{"compound": "Hg1 K2 Se2", "space_group": "C2/m, monoclinic", "method": "r2SCAN+rVV10", "ΔEf [eV atom⁻¹]": -0.97}
{"compound": "Ga1 Nb1 Rh1", "space_group": "P6_3/mmc, hexagonal", "method": "r2SCAN", "ΔEf [eV atom⁻¹]": -0.63}
{"compound": "MgAg2Zn2", "space_group": "P4/mbm", "method": "r2SCAN", "ΔEf [eV atom⁻¹]": -0.04}
{"compound": "Cs2TaI2Br4", "space_group": "I4/mmm", "method": "r2SCAN+rVV10", "ΔEf [eV atom⁻¹]": -1.42}
{"compound": "In2 Lu1 Sn1", "space_group": "P4/mmm, tetragonal", "method": "r2SCAN", "ΔEf [eV atom⁻¹]": -0.38}
{"compound": "Pa3 Rb3 S8 U1", "space_group": "R-3m, rhombohedral", "method": "r2SCAN+rVV10", "ΔEf [eV atom⁻¹]": -1.76}
{"compound": "Cu8 Ni4 Y1", "space_group": "I4/mmm, tetragonal", "method": "r2SCAN", "ΔEf [eV atom⁻¹]": -0.09}
{"compound": "Y2Ni3PtGe4", "space_group": "P-4m2", "method": "r2SCAN", "ΔEf [eV atom⁻¹]": -0.78}
{"compound": "Mg2Al2Se5", "space_group": "P-3m1", "method": "r2SCAN+rVV10", "ΔEf [eV atom⁻¹]": -1.21}
{"compound": "RbMnAuTe2", "space_group": "Cmme", "method": "r2SCAN+rVV10", "ΔEf [eV atom⁻¹]": -0.69}
{"compound": "F3 Mn2 O1", "space_group": "Pnma, orthorhombic", "method": "r2SCAN+U", "ΔEf [eV atom⁻¹]": -2.62}
{"compound": "Pu2SeF4", "space_group": "R-3m", "method": "r2SCAN", "ΔEf [eV atom⁻¹]": -3.66}